1. KCu4Sb2 in R-3m, Sb-121 Mossbauer data: DFT-r2SCAN Sb IS vs. InSb 0.67 mm/s, quadrupole coupling eQV_zz at the Sb site 2.72 mm/s, electric field gradient V_zz at Sb -6.19 ×10²¹ V/m², η_Q(Sb) 0.00
2. Ba4LuSbO8 in Cmmm, Sb-121 Mossbauer data: DFT-r2SCAN Sb IS vs. InSb 8.11 mm/s, quadrupole coupling eQV_zz at the Sb site -0.32 mm/s, electric field gradient V_zz at Sb 0.72 ×10²¹ V/m², η_Q(Sb) 0.87
3. CaMg14Sb in Amm2, Sb-121 Mossbauer data: DFT-r2SCAN Sb IS vs. InSb -0.69 mm/s, quadrupole coupling eQV_zz at the Sb site 7.76 mm/s, electric field gradient V_zz at Sb -17.7 ×10²¹ V/m², η_Q(Sb) 0.82
4. La4SiSbSe2 in P2/m, 121Sb Mössbauer spectrum: r²SCAN+rVV10 Sb IS vs. InSb 1.12 mm/s, quadrupole coupling eQV_zz at the Sb site -0.93 mm/s, electric field gradient V_zz at Sb 2.12 ×10²¹ V/m², η_Q(Sb) 0.74
5. InSbO4 in I4_1md, Sb-121 Mossbauer data: DFT-r2SCAN Sb IS vs. InSb 7.92 mm/s, quadrupole coupling eQV_zz at the Sb site -5.74 mm/s, electric field gradient V_zz at Sb 13.1 ×10²¹ V/m², η_Q(Sb) 0.19
6. Ba2Ca2BiSbN in I4mm, 121Sb Mössbauer spectrum: r²SCAN+rVV10 Sb IS vs. InSb 1.12 mm/s, quadrupole coupling eQV_zz at the Sb site -2.07 mm/s, electric field gradient V_zz at Sb 4.73 ×10²¹ V/m², η_Q(Sb) 0.00
7. Hf4Ni2SbAs in Pm, Sb-121 Mossbauer data: DFT-r2SCAN Sb IS vs. InSb 2.45 mm/s, quadrupole coupling eQV_zz at the Sb site -0.94 mm/s, electric field gradient V_zz at Sb 2.14 ×10²¹ V/m², η_Q(Sb) 0.07
8. Ba2Ca2BiSbO in I4mm, Sb-121 Mossbauer data: r²SCAN+rVV10 Sb IS vs. InSb 1.55 mm/s, quadrupole coupling eQV_zz at the Sb site -1.15 mm/s, electric field gradient V_zz at Sb 2.62 ×10²¹ V/m², η_Q(Sb) 0.00
9. Au2SbF8 in C2/m, Sb-121 Mossbauer data: r²SCAN+rVV10 Sb IS vs. InSb 9.57 mm/s, quadrupole coupling eQV_zz at the Sb site -9.83 mm/s, electric field gradient V_zz at Sb 22.4 ×10²¹ V/m², η_Q(Sb) 0.08
10. BaNbSbO6 in P-31c, Sb-121 Mossbauer data: DFT-r2SCAN Sb IS vs. InSb 7.97 mm/s, quadrupole coupling eQV_zz at the Sb site 0.06 mm/s, electric field gradient V_zz at Sb -0.147 ×10²¹ V/m², η_Q(Sb) 0.00
11. ZrSb4O12 in I4/mmm, Sb-121 Mossbauer data: DFT-r2SCAN Sb IS vs. InSb 8.67 mm/s, quadrupole coupling eQV_zz at the Sb site 5.21 mm/s, electric field gradient V_zz at Sb -11.9 ×10²¹ V/m², η_Q(Sb) 0.58
12. Y6SbP2S3 in C2/m, Sb-121 Mossbauer data: DFT-r2SCAN Sb IS vs. InSb 1.62 mm/s, quadrupole coupling eQV_zz at the Sb site -0.58 mm/s, electric field gradient V_zz at Sb 1.32 ×10²¹ V/m², η_Q(Sb) 0.64